[r²SCAN+rVV10] SnZnO (space group Pm, No. 6): magnetic moment = 0.00 Bohr magnetons per atom
[r²SCAN+rVV10] MgKAs (space group P4/nmm, No. 129): magnetic moment = 0.00 Bohr magnetons per atom
[r²SCAN+rVV10] BiCaK (space group P4/nmm, No. 129): magnetic moment = 0.00 Bohr magnetons per atom
[r²SCAN+U+rVV10] Ni3SnO5 (space group P21/m): magnetic moment = 0.00 Bohr magnetons per atom
[r²SCAN] FeCoSi (space group F-43m): magnetic moment = 1.00 Bohr magnetons per atom
[r²SCAN] SnAlCuGeAs4 (space group I-4, No. 82): magnetic moment = 0.00 Bohr magnetons per atom
[r²SCAN+U] corundum-type gallium(III) oxide: magnetic moment = 0.00 Bohr magnetons per atom
[r²SCAN+U] Co2As2O5 (space group P-1, No. 2) (remark: the magnetic order is undecided): magnetic moment = 0.33 Bohr magnetons per atom
[HSE06+D3] Cd2SbAs (space group Pca21): magnetic moment = 0.00 Bohr magnetons per atom
[r²SCAN] Co5Fe3 (space group P4/mmm, No. 123): magnetic moment = 2.26 Bohr magnetons per atom
[r²SCAN+rVV10] AlSi2C2N (space group Cmc2_1, No. 36): magnetic moment = 0.00 Bohr magnetons per atom
[r²SCAN] PdLaSb (space group F-43m, No. 216): magnetic moment = 0.00 Bohr magnetons per atom
[r²SCAN] GaAuBaSe3 (space group Fdd2, No. 43): magnetic moment = 0.00 Bohr magnetons per atom
[r²SCAN+rVV10] MoYSbO7 (space group P2/c, No. 13): magnetic moment = 0.00 Bohr magnetons per atom
[r²SCAN+U+rVV10] CuBi3O6 (space group P2/m, No. 10): magnetic moment = 0.00 Bohr magnetons per atom
[r²SCAN+rVV10] alpha-tetraphosphorus pentasulfide: magnetic moment = 0.00 Bohr magnetons per atom
[r²SCAN+U] TiZrO3 (space group R-3m, No. 166) (remark: the magnetic order is undecided): magnetic moment = 0.00 Bohr magnetons per atom
[r²SCAN] RhAs3 (space group Im-3): magnetic moment = 0.00 Bohr magnetons per atom
[r²SCAN] AgTaBa (space group Pmma, No. 51) (remark: the magnetic order is undecided): magnetic moment = 0.01 Bohr magnetons per atom
[r²SCAN+rVV10] Zn3O2Se (space group Pca21): magnetic moment = 0.00 Bohr magnetons per atom
[HSE06] HfB4O8 (space group Pnma, No. 62): magnetic moment = 0.00 Bohr magnetons per atom
[r²SCAN] Au4V (space group I4/m, No. 87): magnetic moment = 0.00 Bohr magnetons per atom; vs experiment: saturation moment per atom 0.2 μB (approximate, one of several experimental values)
[r²SCAN] Ga2Ni2Cr (space group P-3m1, No. 164): magnetic moment = 0.00 Bohr magnetons per atom
[r²SCAN] AlZnRbF6 (space group Imma, No. 74): magnetic moment = 0.00 Bohr magnetons per atom
[r²SCAN] NiSi (nickel monosilicide) (space group C2/m, No. 12): magnetic moment = 0.00 Bohr magnetons per atom
[r²SCAN] Pd3Ni3Si2B (space group P-62m, No. 189): magnetic moment = 0.00 Bohr magnetons per atom
[HSEsol] CdTe (cadmium telluride) (space group Pbca, No. 61): magnetic moment = 0.00 Bohr magnetons per atom
[r²SCAN] LaF (lanthanum monofluoride) (space group P-3m1, No. 164): magnetic moment = 0.00 Bohr magnetons per atom
[r²SCAN+U] NiFe2SiO6 (space group Pna21): magnetic moment = 0.20 Bohr magnetons per atom
[r²SCAN] La3SrSbSe4 (space group P4/mmm, No. 123): magnetic moment = 0.00 Bohr magnetons per atom
[r²SCAN] Mn4HfSi3 (space group Cmcm, No. 63): magnetic moment = 0.00 Bohr magnetons per atom
[r²SCAN+rVV10] BaTeSe2 (space group P-42_1m, No. 113): magnetic moment = 0.00 Bohr magnetons per atom